Computed values

Crystal	Symmetry	Case	Theory	Remark	Result
AgAl4	R-3m	-3.6% strain along [1-100], no Poisson relaxation	EAM (force field)	-	energy relative to the unstrained cell 10.72 meV/atom; uniaxial stress, positive in tension -6.114 GPa
TiZr3S6Se2	R-3m	-	DFT-r2SCAN	-	shear modulus (Hill average) 29.63 GPa; Young's modulus (Hill average) 73.10 GPa; elastic constant C11 83.34 GPa; elastic constant C12 24.72 GPa; elastic constant C13 23.82 GPa
CdCu8	I4/mmm	-	SevenNet-l3i5 (machine-learned potential)	-	bulk modulus 141 GPa
Mg2CdZnTe4	Pm	-	MN12-SX	-	calculated smallest direct gap 2.116 eV
Ta2MoOs	Fm-3m	+4.5% (111) biaxial strain	DFT-r2SCAN	-	density of states within about 0.2 eV of the Fermi level 0.206 states/eV per atom; mean Fermi velocity 4.754 10⁵ m/s; energy relative to the unstrained cell 87.57 meV/atom; mean in-plane stress, positive in tension 18.27 GPa
Ni4Si	P4/nmm	-	DFT-PBEsol	-	magnetic moment 0.08 μB per atom
CdCu2O3	Pmmn	lattice parameters set to SrCu2O3 values	MS0	-	density of states within about 0.4 eV of the Fermi level 0.338 states/eV per atom
U3Si2C2	I4/mmm	-	DFT-HSE06	doubtful: it relaxed to a cell whose proportions differ from the given one's by over 8%	volume 16.7 Å³ per atom